An O atom (bonded to 1 Ga and 2 Zn; 3.84 Å from the defect) at interstitial H (charge -1; as a hydroxyl; nearest metals Zn at 2.5 Å, Ga at 2.5 Å, In at 2.6 Å, In at 2.7 Å and Zn at 3.0 Å) in low-density a-InGaZnO4 model with ρ = 5.24 g·cm⁻³ was studied in r²SCAN (remark: not checked against measurements; a learned potential made the glass; metals trap two of the electrons, and in HSE06 such forms are almost never as stable as charge +1; includes a lasting rearrangement of the glass; without the cell's charged background, about 0.2 eV higher per unit of positive charge; with the core hole its sign may differ), where its initial-state O 1s binding energy relative to the average for oxygen in the defect-free film equals -0.31 eV and its initial-state oxygen 1s core-electron binding energy minus that of the same atom without the defect equals -0.38 eV.